According to DFT-PBEsol, the neutral Sc_Mn defect in tetragonal ScMnFe₂C in P4/mmm (40-atom cell) has a DOS within ~0.4 eV of EF of 1.015 states/eV per atom, a spin polarization ratio near the Fermi energy of -11.05 %, a total magnetic moment per cell of 3.376 μB and a largest local spin magnetic moment μ_spin of 1.531 μB.
According to DFT-PBEsol, the neutral v_Rh defect in tetragonal Mg₅RhAg in P4/mmm (28-atom cell) has a DOS within ~0.4 eV of EF of 0.427 states/eV per atom.
According to r2SCAN+D3(BJ), ZrTe2 in Cmc21 (remark: doubtful) has a DOS within ~0.4 eV of EF of 0.255 states/eV per atom.
According to DFT (LDA), the neutral v_Ag defect (10-fold site) in orthorhombic Ag₆ZnSn₂ in Immm (27-atom cell) has a DOS within ~0.4 eV of EF of 0.355 states/eV per atom.